| Formula | System | Method | Remark | Result |
|---|---|---|---|---|
| low-density a-InGaZnO4 model with ρ = 5.24 g·cm⁻³ | O atom (bonded to 1 Ga and 2 Zn; 2.98 Å from the defect) at an O vacancy (charge +2; the missing O was bonded to 1 In, 1 Ga and 1 Zn; nearest metals Ga at 2.4 Å, In at 2.5 Å, Zn at 2.6 Å, Ga at 2.8 Å and Zn at 3.3 Å) | LAK on r2SCAN geometries | such values missed their lab check; a learned potential made the glass; the sign means little, as η is near 1 | quadrupole coupling C_Q of ¹⁷O 3.34 MHz |
| a-InGaZnO (In:Ga:Zn = 3:1:1) | O atom (bonded to 1 In and 2 Ga at 1.87 to 2.16 Å), sample 8, generated by quenching, no defect introduced | r2SCAN with semicore states | such values missed their lab check; a learned potential made the glass | quadrupole coupling C_Q of ¹⁷O 5.19 MHz |
| a-InGaZnO (In:Ga:Zn = 2:3:1) | O atom (bonded to 3 Ga; 2.90 Å from the defect) at an O vacancy (charge 0; the missing O was bonded to 2 In and 2 Ga; nearest metals Ga at 1.6 Å, In at 1.8 Å, In at 2.5 Å, Ga at 2.8 Å and Zn at 2.9 Å) | r2SCAN | such values missed their lab check; a learned potential made the glass | quadrupole coupling C_Q of ¹⁷O 5.40 MHz; field-gradient asymmetry η 0.65 |
| a-InGaZnO (In:Ga:Zn = 1:2:1) | O atom (bonded to 2 In, 1 Ga and 1 Zn; 2.60 Å from the defect) at an O vacancy holding two H (charge +2; as one H on metal and a hydroxyl; the missing O was bonded to 2 Ga and 1 Zn; nearest metals Ga at 1.7 Å, Zn at 2.1 Å, Ga at 2.9 Å, Ga at 3.1 Å and Zn at 3.3 Å) | HSE06 on r2SCAN geometries | such values missed their lab check; a learned potential made the glass; includes a lasting rearrangement of the glass | quadrupole coupling C_Q of ¹⁷O 3.78 MHz |
| amorphous indium gallium oxide with an atomic In:Ga ratio of 1:2 | O atom (bonded to 2 In and 2 Ga; to 2 In and 1 Ga without the defect; 2.49 Å from the defect) at interstitial H (charge -1; as H on metal; nearest metals Ga at 1.7 Å, In at 1.9 Å, Ga at 3.0 Å, Ga at 3.3 Å and In at 3.3 Å) | LAK on r2SCAN geometries | such values missed their lab check; a learned potential made the glass; usually not the lowest form at this charge | quadrupole coupling C_Q of ¹⁷O 4.38 MHz |
| amorphous In-Ga-Zn oxide (In:Ga:Zn = 1:1:2) | O atom (bonded to 1 In, 1 Ga and 1 Zn; 2.97 Å from the defect) at an O vacancy holding two H (charge +2; as one H on metal and a hydroxyl; the missing O was bonded to 1 In, 1 Ga and 2 Zn; nearest metals Zn at 2.0 Å, Zn at 2.0 Å, In at 2.2 Å, Ga at 2.4 Å and Zn at 3.4 Å) | LAK on r2SCAN geometries | such values missed their lab check; a learned potential made the glass | quadrupole coupling C_Q of ¹⁷O 4.96 MHz |
| amorphous In-Zn oxide (In:Zn = 1:3) | O atom (bonded to 2 In and 2 Zn; 2.65 Å from the defect) at interstitial H (charge -1; as H on metal; nearest metals Zn at 1.7 Å, Zn at 1.8 Å, Zn at 2.4 Å, Zn at 3.0 Å and Zn at 3.3 Å) | r2SCAN | such values missed their lab check; a learned potential made the glass; it may ionize in a larger cell; usually not the lowest form at this charge | quadrupole coupling C_Q of ¹⁷O -2.56 MHz; field-gradient asymmetry η 0.86 |
| amorphous indium gallium oxide with an atomic In:Ga ratio of 3:1 | O atom (bonded to 3 In and 1 Ga; 3.92 Å from the defect) at interstitial H (charge -1; as a hydroxyl; nearest metals Ga at 2.3 Å, Ga at 2.4 Å, In at 2.8 Å, In at 3.0 Å and In at 3.1 Å) | LAK on r2SCAN geometries | such values missed their lab check; a learned potential made the glass; it may ionize in a larger cell; metals trap two of the electrons, and in HSE06 such forms are almost never as stable as charge +1 | quadrupole coupling C_Q of ¹⁷O 1.79 MHz |
| amorphous In2O3 | O atom (bonded to 3 In; 3.56 Å from the defect) at interstitial H (charge -1; as a hydroxyl; nearest metals In at 2.5 Å, In at 2.7 Å, In at 2.9 Å, In at 2.9 Å and In at 3.1 Å) | HSE06 on r2SCAN geometries | such values missed their lab check; a learned potential made the glass; the structure isn't a minimum in HSE06; it may ionize in a larger cell; metals trap two of the electrons, and in HSE06 such forms are almost never as stable as charge +1 | quadrupole coupling C_Q of ¹⁷O 5.89 MHz |
| amorphous indium zinc oxide with an atomic In:Zn ratio of 5:1 | O atom (bonded to 2 In and 2 Zn; to 1 In and 2 Zn without the defect; 2.77 Å from the defect) at interstitial H (charge -1; as H on metal; nearest metals In at 1.9 Å, In at 2.0 Å, Zn at 2.7 Å, In at 2.9 Å and In at 3.5 Å) | r2SCAN | such values missed their lab check; a learned potential made the glass; usually not the lowest form at this charge; includes a lasting rearrangement of the glass | quadrupole coupling C_Q of ¹⁷O -1.46 MHz; field-gradient asymmetry η 0.28 |
| amorphous indium gallium oxide with an atomic In:Ga ratio of 2:1 | O atom (bonded to 3 In and 1 Ga; 2.71 Å from the defect) at an O vacancy holding one H (charge -1; as H on metal; the missing O was bonded to 2 In and 1 Ga; nearest metals Ga at 1.6 Å, In at 1.9 Å, In at 2.4 Å, In at 3.1 Å and Ga at 3.1 Å) | HSE06 on r2SCAN geometries | such values missed their lab check; a learned potential made the glass; metals trap two of the electrons, and in HSE06 such forms are almost never as stable as charge +1; the sign means little, as η is near 1 | quadrupole coupling C_Q of ¹⁷O -2.90 MHz |
| amorphous gallium zinc oxide with an atomic Ga:Zn ratio of 5:1 | O atom (bonded to 3 Ga; 2.81 Å from the defect) at an O vacancy with one H 3.9 Å away (charge +1; as H on metal; the missing O was bonded to 3 Ga; the metals nearest to the vacant site are Ga at 1.8 Å, Ga at 2.1 Å, Ga at 2.4 Å, Ga at 2.9 Å and Ga at 3.2 Å) | r2SCAN | such values missed their lab check; a learned potential made the glass | quadrupole coupling C_Q of ¹⁷O 6.06 MHz; field-gradient asymmetry η 0.46 |
| amorphous indium gallium oxide with an atomic In:Ga ratio of 1:5 | O atom (bonded to 1 In and 2 Ga; 2.96 Å from the defect) at an O vacancy (charge +2; the missing O was bonded to 1 In and 2 Ga; nearest metals Ga at 1.7 Å, Ga at 2.3 Å, In at 2.5 Å, Ga at 3.0 Å and Ga at 3.2 Å) | LAK on r2SCAN geometries | such values missed their lab check; a learned potential made the glass | quadrupole coupling C_Q of ¹⁷O 5.32 MHz |
| amorphous In-Ga-Zn oxide (In:Ga:Zn = 3:2:1) | O atom (neighbours Ga at 1.95 Å (which has 3 O), In at 2.14 Å (5 O), In at 2.15 Å (6 O), In at 2.36 Å (6 O); 3.03 Å from the defect) at an O vacancy holding one H (charge +1; as H on metal; the missing O was bonded to 1 In, 1 Ga and 2 Zn; nearest metals Ga at 1.9 Å, Zn at 2.3 Å, In at 2.5 Å, Zn at 2.6 Å and Ga at 3.2 Å) | HSE06 on r2SCAN geometries | such values missed their lab check; a learned potential made the glass; includes a lasting rearrangement of the glass; the sign means little, as η is near 1 | quadrupole coupling C_Q of ¹⁷O 2.42 MHz; field-gradient asymmetry η 0.97 |
| amorphous indium zinc oxide with an atomic In:Zn ratio of 2:1 | O atom (bonded to 3 In and 1 Zn; 2.68 Å from the defect) at an O vacancy holding one H (charge -1; as H on metal; the missing O was bonded to 3 In; nearest metals In at 1.9 Å, In at 2.0 Å, In at 2.7 Å, Zn at 3.0 Å and Zn at 3.1 Å) | HSE06 on r2SCAN geometries | such values missed their lab check; a learned potential made the glass; it may ionize in a larger cell; metals trap two of the electrons, and in HSE06 such forms are almost never as stable as charge +1 | quadrupole coupling C_Q of ¹⁷O 1.70 MHz |
| amorphous gallium zinc oxide with an atomic Ga:Zn ratio of 1:1 | O atom (bonded to 2 Ga and 2 Zn at 1.89 to 2.28 Å) (the lower in coupling of 2 such), sample 4, generated by quenching, no defect introduced | LAK on r2SCAN geometries | such values missed their lab check; a learned potential made the glass; the sign means little, as η is near 1 | quadrupole coupling C_Q of ¹⁷O 2.84 MHz |
| a-InGaZnO (In:Ga:Zn = 1:4:1) | O atom (neighbours Ga at 1.80 Å (which has 4 O), Ga at 1.81 Å (4 O), Ga at 2.00 Å (4 O); 2.34 Å from the defect) at interstitial H (charge -1; as H on metal; nearest metals Ga at 1.6 Å, Zn at 1.8 Å, Ga at 2.8 Å, Ga at 2.9 Å and Ga at 3.0 Å) | LAK on r2SCAN geometries | such values missed their lab check; a learned potential made the glass; usually not the lowest form at this charge | quadrupole coupling C_Q of ¹⁷O 5.48 MHz; field-gradient asymmetry η 0.70 |
| amorphous gallium zinc oxide with an atomic Ga:Zn ratio of 1:2 | O atom (bonded to 2 Ga and 1 Zn; 2.76 Å from the defect) at interstitial H (charge -1; as a hydroxyl; nearest metals Ga at 2.4 Å, Ga at 2.6 Å, Zn at 2.6 Å, Zn at 2.8 Å and Zn at 3.0 Å) | LAK on r2SCAN geometries | such values missed their lab check; a learned potential made the glass; metals trap two of the electrons, and in HSE06 such forms are almost never as stable as charge +1 | quadrupole coupling C_Q of ¹⁷O 4.63 MHz |
| amorphous In-Ga-Zn oxide (In:Ga:Zn = 5:1:3) | O atom (bonded to 2 In and 1 Ga; 3.08 Å from the defect) at an O vacancy holding one H (charge +1; as H on metal; the missing O was bonded to 2 In and 2 Zn; nearest metals Zn at 1.9 Å, Zn at 2.0 Å, In at 2.2 Å, In at 2.4 Å and Ga at 3.3 Å) | HSE06 on r2SCAN geometries | such values missed their lab check; a learned potential made the glass | quadrupole coupling C_Q of ¹⁷O 3.31 MHz |
| amorphous indium zinc oxide with an atomic In:Zn ratio of 1:1 | O atom (bonded to 4 In at 2.11 to 2.27 Å) (the lower in coupling of 2 such), sample 6, generated by quenching, no defect introduced | r2SCAN with semicore states | such values missed their lab check; a learned potential made the glass | quadrupole coupling C_Q of ¹⁷O -2.11 MHz |
| non-crystalline Ga2O3 | O atom (bonded to 3 Ga; 3.02 Å from the defect) at interstitial H (charge -1; as H on metal; nearest metals Ga at 1.5 Å, Ga at 2.4 Å, Ga at 3.1 Å, Ga at 3.2 Å and Ga at 3.3 Å) | r2SCAN | such values missed their lab check; a learned potential made the glass; usually not the lowest form at this charge | quadrupole coupling C_Q of ¹⁷O 5.11 MHz; field-gradient asymmetry η 0.19 |
| a-InGaZnO (In:Ga:Zn = 2:1:2) | O atom (bonded to 2 In and 1 Ga; 2.90 Å from the defect) at interstitial H (charge -1; as H on metal; nearest metals Zn at 1.7 Å, Zn at 1.8 Å, In at 3.0 Å, Ga at 3.0 Å and In at 3.2 Å) | HSE06 on r2SCAN geometries | such values missed their lab check; a learned potential made the glass; usually not the lowest form at this charge | quadrupole coupling C_Q of ¹⁷O 4.93 MHz |
| amorphous Ga-Zn oxide (Ga:Zn = 2:1) | O atom (bonded to 2 Ga and 1 Zn; 2.82 Å from the defect) at interstitial H (charge -1; as a hydroxyl; nearest metals Ga at 2.5 Å, Ga at 2.5 Å, Ga at 2.6 Å, Ga at 3.0 Å and Ga at 3.1 Å) | r2SCAN | such values missed their lab check; a learned potential made the glass; metals trap two of the electrons; includes a lasting rearrangement of the glass; the sign means little, as η is near 1 | quadrupole coupling C_Q of ¹⁷O -5.30 MHz; field-gradient asymmetry η 0.99 |